Calculated properties

## the reaction Mo((CH3)3CN)2(N(CH3)2)2* → Mo(CH3C(CH2)(CH3)N)((CH3)3CN)(N(CH3)2)2* + H* on Mo(321) precovered with 9.0 NH per nm², 1.67 nm² cell
optB88-vdW//rev-vdW-DF2 results
remark: the same calculation in rev-vdW-DF2 missed its lab check on clean surfaces' barriers; the layer rearranges into a higher form than its reference, and a lower one may exist; it may split as it lands; the barrier may be far too high, as the path may not begin at the reactant's lowest pose; the search may have missed a lower arrangement of the layer
activation energy from the adsorbed reactant: 2.30 eV

## initial intermediate in aqueous-phase Ta–O bond breaking by HF2⁻ in the TaO(OH)2–OTaO(OH)2 cluster model of Ta2O5, 3 further explicit waters, etchant at 1 mol/L, a path on which the metal first binds the new group; at this point: with the bond whole and a new group other than water on the metal
B3LYP-D4/C-PCM results
interatomic distance r(Ta-O) for the bond to the departing group: 2.117 Å
bond angle between the newly attached and departing groups: 84 deg